DFT results

According to TPSS, m-ZrO2 (remark: doubtful: it includes the strain energy of another functional's geometry) has an energy of formation of -3.52 eV/atom. When it is measured, the formation enthalpy is -263.04 kcal/mol, or -3.8022 eV/atom (α, monoclinic, single crystal, 298.15 K). At the PET-OMat-S+D3(BJ) (machine-learned potential) level, monoclinic SnPtS2Se2 (No. 10) shows an energy of formation of -0.47 eV/atom. At the PBE level, tetragonal LaAlGe (lanthanum aluminum germanide) (No. 109) (remark: doubtful: it includes the strain energy of another functional's geometry) shows an energy of formation of -0.68 eV/atom. At the PBE level, rhombohedral Pb2SeTe (No. 166) (remark: doubtful: it includes the strain energy of another functional's geometry) shows an energy of formation of -0.46 eV/atom. At the r2SCAN+rVV10 level, Hf2Sn2S3Se5 (Cm) (remark: doubtful: it includes the strain energy of another functional's geometry) shows an energy of formation of -1.08 eV/atom. According to PBEsol, rhombohedral SnGeSSe (No. 160) (remark: doubtful: it relaxed to a cell whose proportions differ from the given one's by over 8%) has an energy of formation of -0.35 eV/atom. At the PET-OMAD-S (machine-learned potential) level, a freestanding sheet of ZrTiTe2P shows an energy of formation of -1.03 eV/atom. At the PBE level, Co8GeSi7 (R3) shows an energy of formation of -0.55 eV/atom. According to RPBE, rhombohedral MgAu2TiGe2 (magnesium gold titanium germanide) (No. 160) (remark: doubtful: it includes the strain energy of another functional's geometry) has an energy of formation of -0.29 eV/atom. At the PBEsol level, In2GaAl2N5 (Imm2) shows an energy of formation of -0.68 eV/atom. At the r2SCAN+rVV10 level, orthorhombic HfGeSiN4 (No. 24) (remark: doubtful: it includes the strain energy of another functional's geometry) shows an energy of formation of -1.10 eV/atom. At the LDA level, C15 ScAl2 (Fd-3m) (remark: doubtful: it includes the strain energy of another functional's geometry) shows an energy of formation of -0.50 eV/atom. Measurements on it find a formation enthalpy of -141.6 kJ/mol, or -0.4892 eV/atom (reaction calorimetry).